At the PBE level, trigonal InGaN<sub>2</sub> (P3m1, no. 156) shows a theoretical density of 6.345 g/cm³, a mean nearest-neighbor separation of 2.017 angstrom, a lattice constant a of 3.398 angstrom, a cell parameter along the c axis of 5.562 angstrom and a Ga-site bond length averaged over the 4 nearest neighbours of 2.025 angstrom.

At the PET-MAD-S 1.6 (machine-learned potential) level, tetragonal titanium aluminide (P4/nmm, no. 129) (+3% uniaxial strain along [110], other dimensions held) (remark: doubtful: it relaxed to a cell whose proportions differ from the given one's by over 8%) shows an E(ε) − E(0) of 6.355 meV per atom and a uniaxial stress σ (positive in tension) of 3.935 GPa.

At the MACE-MPA-0 (machine-learned potential) level, monoclinic ZrTi<sub>3</sub>Si<sub>2</sub>Ge<sub>2</sub> (Pm, no. 6) (-1.6% biaxial strain in the (010) plane) shows a volume of 15.8 A^3/atom.

At the rev-vdW-DF2 level, tetragonal Al<sub>2</sub>PSb (P-4m2, no. 115) (-2.4% uniaxial strain along [100]) (remark: without LO-TO splitting) shows a maximum zone-center phonon frequency (no LO-TO splitting) of 387 cm-1.

According to LDA, cubic calcium zirconate (Pm-3m, no. 221) (at 1.5 GPa) has a calculated bandgap of 3.32 eV.

According to HSE06, trigonal HfSnS<sub>4</sub> (P3m1, no. 156) has a calculated minimum vertical band gap of 2.560 eV.

At the LDA level, tetragonal BiCuSO (P4/nmm, no. 129) (on the lattice of BiCuSeO) (remark: doubtful: the gap is so narrow that the bands may be inverted) shows a m<sub>e</sub>* of 0.16 m_e.

According to MACE-MPA-0+D3(BJ) (machine-learned potential), ScBi3O6 (R3) has a volume of 15.2 A^3/atom.

According to r2SCAN, orthorhombic VHf<sub>2</sub>NbO<sub>8</sub> (Cmm2, no. 35) (remark: doubtful: it includes the strain energy of another functional's geometry) has a heat of formation of -3.27 eV atom⁻¹.

According to PBE, orthorhombic TaNbV<sub>2</sub>N<sub>4</sub> (Pmm2, no. 25) (+3% biaxial strain in the (001) plane, other dimensions held) has an E(ε) − E(0) of 42.52 meV per atom and an average in-plane stress (tensile positive) of 21.45 GPa.

According to r2SCAN+D4, BeCd4Zn3S8 (Pm) has a m<sub>e</sub>* of 0.21 m_e.

According to PBEsol+D3(BJ), trigonal In<sub>3</sub>Ga<sub>2</sub>AlSb<sub>6</sub> (P3m1, no. 156) (P3m1 order with 25% unlike pairs) (remark: doubtful: it includes the strain energy of another functional's geometry) has an energy relative to the P3m1 ordering with 0% unlike pairs of 1.223 meV per atom.